Calculated properties

hydroxylated (010) face of beta-Ga₂O₃, bearing 5.8 terminal and 5.8 bridging OH per square nanometer, onto which 2.9 HCl per square nanometer have been adsorbed, 1.37 nm² surface cell by r2SCAN+rVV10 (remark: from a provisional projection) -> ICOHP(Cl-Ga), mean for added Cl bonded to 1 Ga -5.68 eV, mean ICOBI per Cl–Ga bond, added Cl with 1 Ga neighbours 0.68
GaN(0001) surface precovered with 3/4 ML OH and 1/4 ML H₂O atop Ga, with 5.7 HCl per nm² then adsorbed, 1.05 nm² surface cell by r2SCAN+rVV10 (remark: a rebuilt layer, which a real surface needn't reach; from a provisional projection; the polar slab has an unscreened field; the starting surface has a lower form) -> ICOHP(Cl-Ga), mean for added Cl bonded to 1 Ga -6.40 eV, mean ICOBI per Cl–Ga bond, added Cl with 1 Ga neighbours 0.79